Calculated properties

compound	space group	system	theory	result
PbFCl-type cerium oxychloride	P4/nmm	neutral oxygen vacancy defect, 24-atom simulation cell	PBEsol+SOC	net spin magnetic moment per cell 7.533 μ_B; largest local spin magnetic moment μ_spin 0.885 μ_B; maximum absolute site-resolved orbital moment m_orb 1.104 μ_B
VSiSb	P4/nmm	neutral antisite silicon on the antimony sublattice, 24-atom simulation cell	r²SCAN	mean radial shift ⟨Δr⟩ of the defect's first neighbours (negative if inward) -0.031 Å; largest displacement of a host atom 0.075 Å
ordered Ge0.75Si0.25	Pmc21	neutral antisite silicon on the germanium sublattice (site 3 of 3), Ge-rich environment, 32 atoms per supercell	SevenNet-0 (machine-learned potential)	ΔEf 0.02 eV
(11-20) ordered Mg0.25Zn0.75S0.75Se0.25 surface	P3m1	3.9 Å thick film	PBEsol	specific surface energy 0.41 J m-2